Relaxed structures from a DFT study of the reaction Si2Cl6(g) → Si2Cl5* + Cl* (dissociative adsorption) at neighbouring atoms of two dimers in one row (bare Si and bare Si) on otherwise H-covered Si(001)-2×1

They can include metastable forms and reference structures, such as a clean host or a free molecule. Learned potentials proposed many of the starting structures, and made any amorphous part.

A slab (Cl6H46Si114), relaxed in r2SCAN+rVV10 with the first 64 atoms held:
166
Lattice="15.3748 0 0 0 15.3748 0 0 0 30" pbc="T T F"
H 1.922 0.789 6
H 5.766 0.789 6
H 9.609 0.789 6
H 13.453 0.789 6
H 1.922 3.055 6
H 5.766 3.055 6
H 9.609 3.055 6
H 13.453 3.055 6
H 1.922 4.633 6
H 5.766 4.633 6
H 9.609 4.633 6
H 13.453 4.633 6
H 1.922 6.899 6
H 5.766 6.899 6
H 9.609 6.899 6
H 13.453 6.899 6
H 1.922 8.476 6
H 5.766 8.476 6
H 9.609 8.476 6
H 13.453 8.476 6
H 1.922 10.742 6
H 5.766 10.742 6
H 9.609 10.742 6
H 13.453 10.742 6
H 1.922 12.32 6
H 5.766 12.32 6
H 9.609 12.32 6
H 13.453 12.32 6
H 1.922 14.586 6
H 5.766 14.586 6
H 9.609 14.586 6
H 13.453 14.586 6
Si 1.922 1.922 6.968
Si 5.766 1.922 6.968
Si 9.609 1.922 6.968
Si 13.453 1.922 6.968
Si 1.922 5.766 6.968
Si 5.766 5.766 6.968
Si 9.609 5.766 6.968
Si 13.453 5.766 6.968
Si 1.922 9.609 6.968
Si 5.766 9.609 6.968
Si 9.609 9.609 6.968
Si 13.453 9.609 6.968
Si 1.922 13.453 6.968
Si 5.766 13.453 6.968
Si 9.609 13.453 6.968
Si 13.453 13.453 6.968
Si 0 1.922 8.327
Si 3.844 1.922 8.327
Si 7.687 1.922 8.327
Si 11.531 1.922 8.327
Si 0 5.766 8.327
Si 3.844 5.766 8.327
Si 7.687 5.766 8.327
Si 11.531 5.766 8.327
Si 0 9.609 8.327
Si 3.844 9.609 8.327
Si 7.687 9.609 8.327
Si 11.531 9.609 8.327
Si 0 13.453 8.327
Si 3.844 13.453 8.327
Si 7.687 13.453 8.327
Si 11.531 13.453 8.327
Si 3.877 0 9.683
Si 7.655 0 9.684
Si 11.567 0 9.68
Si 15.344 0.001 9.682
Si 3.878 3.844 9.685
Si 7.652 3.844 9.685
Si 11.565 3.843 9.68
Si 15.345 3.843 9.681
Si 3.877 7.687 9.686
Si 7.655 7.688 9.688
Si 11.56 7.688 9.685
Si 15.344 7.687 9.683
Si 3.877 11.53 9.685
Si 7.653 11.53 9.687
Si 11.557 11.531 9.685
Si 15.342 11.532 9.681
Si 1.922 0.001 10.957
Si 9.613 0 10.952
Si 1.924 3.845 10.958
Si 9.61 3.84 10.952
Si 1.923 7.688 10.961
Si 9.607 7.689 10.968
Si 1.921 11.532 10.957
Si 9.603 11.528 10.967
Si 5.765 0.001 11.125
Si 13.455 0.001 11.121
Si 5.765 3.847 11.131
Si 13.455 3.838 11.115
Si 5.765 7.687 11.133
Si 13.453 7.687 11.12
Si 5.764 11.528 11.132
Si 13.452 11.537 11.117
Si 1.923 1.923 12.273
Si 9.613 1.919 12.268
Si 1.924 5.765 12.277
Si 9.611 5.761 12.272
Si 1.921 9.612 12.275
Si 9.612 9.609 12.298
Si 1.921 13.454 12.272
Si 9.611 13.454 12.273
Si 5.765 1.922 12.529
Si 13.455 1.921 12.522
Si 5.76 5.768 12.54
Si 13.455 5.757 12.51
Si 5.753 9.606 12.54
Si 13.456 9.616 12.511
Si 5.76 13.454 12.527
Si 13.454 13.457 12.521
Si 0.108 1.922 13.765
Si 3.733 1.923 13.769
Si 7.802 1.92 13.76
Si 11.425 1.92 13.762
Si 0.1 5.759 13.756
Si 3.728 5.77 13.786
Si 7.798 5.754 13.771
Si 11.434 5.755 13.751
Si 0.099 9.616 13.756
Si 3.722 9.609 13.785
Si 7.776 9.609 13.793
Si 11.444 9.615 13.765
Si 0.107 13.456 13.764
Si 3.73 13.455 13.768
Si 7.791 13.462 13.762
Si 11.427 13.457 13.762
Si 8.462 7.68 14.927
Si 8.43 11.539 14.937
Si 0.715 0.001 14.986
Si 3.123 0.002 14.988
Si 8.408 0.003 14.986
Si 10.816 0.001 14.985
Si 0.71 3.844 14.985
Si 3.118 3.841 14.993
Si 8.417 3.832 14.988
Si 10.823 3.842 14.982
Si 0.679 7.688 14.968
Si 3.078 7.69 14.99
Si 10.86 7.683 14.965
Si 0.706 11.533 14.984
Si 3.114 11.538 14.992
Si 10.828 11.536 14.982
H 11.412 7.672 16.348
H 0.177 0.001 16.379
H 3.658 0 16.382
H 7.871 0.006 16.379
H 11.352 0.002 16.378
H 0.17 3.845 16.377
H 3.646 3.831 16.39
H 7.887 3.807 16.382
H 11.362 3.843 16.375
H 0.143 7.688 16.362
H 3.536 7.697 16.406
H 0.167 11.531 16.376
H 11.358 11.547 16.377
H 3.638 11.551 16.389
Cl 5.919 9.443 17.136
Cl 5.911 6.079 17.176
Si 6.33 7.773 18.23
Cl 9.526 9.436 18.153
Cl 9.519 6.084 18.258
Si 8.588 7.783 18.889
Cl 5.139 7.791 19.881
Cl 8.69 7.847 20.92

A slab (Cl6H46Si114), relaxed in r2SCAN+rVV10 with the first 64 atoms held:
166
Lattice="15.3748 0 0 0 15.3748 0 0 0 30" pbc="T T F"
H 1.922 0.789 6
H 5.766 0.789 6
H 9.609 0.789 6
H 13.453 0.789 6
H 1.922 3.055 6
H 5.766 3.055 6
H 9.609 3.055 6
H 13.453 3.055 6
H 1.922 4.633 6
H 5.766 4.633 6
H 9.609 4.633 6
H 13.453 4.633 6
H 1.922 6.899 6
H 5.766 6.899 6
H 9.609 6.899 6
H 13.453 6.899 6
H 1.922 8.476 6
H 5.766 8.476 6
H 9.609 8.476 6
H 13.453 8.476 6
H 1.922 10.742 6
H 5.766 10.742 6
H 9.609 10.742 6
H 13.453 10.742 6
H 1.922 12.32 6
H 5.766 12.32 6
H 9.609 12.32 6
H 13.453 12.32 6
H 1.922 14.586 6
H 5.766 14.586 6
H 9.609 14.586 6
H 13.453 14.586 6
Si 1.922 1.922 6.968
Si 5.766 1.922 6.968
Si 9.609 1.922 6.968
Si 13.453 1.922 6.968
Si 1.922 5.766 6.968
Si 5.766 5.766 6.968
Si 9.609 5.766 6.968
Si 13.453 5.766 6.968
Si 1.922 9.609 6.968
Si 5.766 9.609 6.968
Si 9.609 9.609 6.968
Si 13.453 9.609 6.968
Si 1.922 13.453 6.968
Si 5.766 13.453 6.968
Si 9.609 13.453 6.968
Si 13.453 13.453 6.968
Si 0 1.922 8.327
Si 3.844 1.922 8.327
Si 7.687 1.922 8.327
Si 11.531 1.922 8.327
Si 0 5.766 8.327
Si 3.844 5.766 8.327
Si 7.687 5.766 8.327
Si 11.531 5.766 8.327
Si 0 9.609 8.327
Si 3.844 9.609 8.327
Si 7.687 9.609 8.327
Si 11.531 9.609 8.327
Si 0 13.453 8.327
Si 3.844 13.453 8.327
Si 7.687 13.453 8.327
Si 11.531 13.453 8.327
Si 3.876 0 9.683
Si 7.655 0 9.684
Si 11.567 0.001 9.68
Si 15.343 0.001 9.682
Si 3.876 3.843 9.683
Si 7.656 3.844 9.684
Si 11.567 3.843 9.682
Si 15.343 3.843 9.684
Si 3.875 7.687 9.684
Si 7.655 7.688 9.686
Si 11.56 7.688 9.686
Si 15.341 7.687 9.683
Si 3.875 11.531 9.684
Si 7.656 11.53 9.687
Si 11.559 11.53 9.687
Si 15.34 11.531 9.684
Si 1.922 0 10.958
Si 9.613 0.003 10.952
Si 1.922 3.844 10.958
Si 9.613 3.842 10.954
Si 1.921 7.687 10.958
Si 9.606 7.69 10.967
Si 1.921 11.531 10.958
Si 9.606 11.527 10.97
Si 5.764 0.001 11.124
Si 13.455 0.003 11.121
Si 5.764 3.842 11.123
Si 13.454 3.842 11.125
Si 5.763 7.687 11.126
Si 13.452 7.685 11.123
Si 5.764 11.531 11.125
Si 13.452 11.531 11.125
Si 1.922 1.922 12.274
Si 9.612 1.921 12.27
Si 1.921 5.766 12.275
Si 9.613 5.764 12.272
Si 1.919 9.609 12.273
Si 9.61 9.607 12.301
Si 1.921 13.454 12.274
Si 9.612 13.457 12.272
Si 5.765 1.921 12.526
Si 13.452 1.921 12.527
Si 5.76 5.764 12.523
Si 13.453 5.763 12.526
Si 5.753 9.609 12.527
Si 13.454 9.606 12.523
Si 5.759 13.454 12.524
Si 13.453 13.458 12.521
Si 0.109 1.922 13.767
Si 3.734 1.922 13.768
Si 7.798 1.921 13.761
Si 11.421 1.92 13.768
Si 0.108 5.765 13.767
Si 3.733 5.766 13.769
Si 7.79 5.754 13.757
Si 11.424 5.762 13.766
Si 0.106 9.607 13.765
Si 3.727 9.609 13.772
Si 7.766 9.604 13.787
Si 11.437 9.606 13.777
Si 0.106 13.456 13.763
Si 3.732 13.454 13.771
Si 7.789 13.466 13.757
Si 11.427 13.459 13.762
Si 8.418 7.675 14.938
Si 8.436 11.539 14.909
Si 0.716 0 14.987
Si 3.125 0.001 14.989
Si 8.402 0.004 14.988
Si 10.81 -0.001 14.989
Si 0.717 3.843 14.987
Si 3.125 3.843 14.988
Si 8.404 3.839 14.984
Si 10.812 3.842 14.986
Si 0.715 7.687 14.988
Si 3.124 7.687 14.991
Si 10.817 7.683 14.986
Si 0.705 11.532 14.98
Si 3.11 11.532 14.984
Si 10.829 11.535 14.977
H 0.179 -0.001 16.38
H 3.66 0 16.383
H 7.858 0.012 16.378
H 0.181 3.843 16.381
H 3.66 3.843 16.382
H 7.865 3.839 16.376
H 11.345 3.843 16.38
H 0.177 7.688 16.381
H 3.659 7.689 16.385
H 11.34 7.673 16.384
H 0.172 11.532 16.375
H 3.618 11.534 16.387
H 11.345 11.546 16.377
H 11.345 15.373 16.384
Cl 6.153 11.372 17.846
Cl 9.005 9.652 18.084
Cl 9.028 12.979 18.385
Si 7.973 11.277 18.754
Si 7.649 11.05 21.047
Cl 6.534 9.385 21.392
Cl 6.675 12.686 21.762
Cl 9.454 10.87 21.964
